ωB97M-V//ωB97X-D3(BJ) gives the gas-phase dissociation Ru(O2CH)⁺ → Ru⁺ + O2CH (remark: not checked against measurements; an atom's spin-orbit lowering may be too small) an E_diss at 0 K of 3.09 eV. ωB97M-V//ωB97X-D3(BJ) predicts that the dissociation of HfFCl2⁻ into HfCl2⁻ and F in the gas phase (remark: not checked against measurements) has an E_diss at 0 K of 6.73 eV. ωB97M-V//ωB97X-D3(BJ) predicts that the gas-phase dissociation WMe6⁺ (rearranged) → WMe5 + CH3⁺ (remark: not checked against measurements) has an E_diss at 0 K of 5.38 eV. ωB97M-V//ωB97X-D3(BJ) predicts that gas-phase OH elimination from TaO2(OH)⁻ yielding TaO2⁻ (remark: not checked against measurements) has an E_diss at 0 K of 5.06 eV. ωB97M-V//ωB97X-D3(BJ) gives the gas-phase dissociation ZnMe(hfac)⁻ → Zn(hfac) + CH3⁻ (hfac: hexafluoroacetylacetonato) (remark: not checked against measurements) an E_diss at 0 K of 4.92 eV. ωB97M-V//ωB97X-D3(BJ) gives the dissociation of VOCl⁻ into VCl⁻ and O in the gas phase (remark: not checked against measurements; unsure, as CCSD(T) disagrees) an E_diss at 0 K of 6.84 eV. ωB97M-V//ωB97X-D3(BJ) predicts that the gas-phase dissociation PhPO3H2⁺ → Ph⁺ + PO(OH)2 (parent molecule: phenylphosphonic acid) (remark: not checked against measurements) has an E_diss at 0 K of 3.28 eV. ωB97M-V//ωB97X-D3(BJ) predicts that the gas-phase dissociation Ni(EtCp)2⁻ (rearranged) → Ni(EtCp)⁻ + EtCp (remark: not checked against measurements; a ground state's spin is unsure) has an E_diss at 0 K of 3.49 eV. ωB97M-V//ωB97X-D3(BJ) predicts that the gas-phase unimolecular decomposition of the WO2H cation to W(O)H + O⁺ (remark: not checked against measurements) has an E_diss at 0 K of 11.92 eV. ωB97M-V//ωB97X-D3(BJ) gives the gas-phase dissociation C3F8⁺ → n-C3F7 + F⁺ (parent molecule: octafluoropropane) (remark: not checked against measurements) an E_diss at 0 K of 10.56 eV. ωB97M-V//ωB97X-D3(BJ) gives the gas-phase unimolecular decomposition of the SnClI3 cation to SnClI2 + I⁺ (remark: not checked against measurements) an E_diss at 0 K of 3.16 eV. ωB97M-V//ωB97X-D3(BJ) predicts that the gas-phase dissociation WF6(SMe2)⁻ (in loosely held pieces) → WF5(SMe2)⁻ + F (remark: not checked against measurements) has an E_diss at 0 K of 5.16 eV.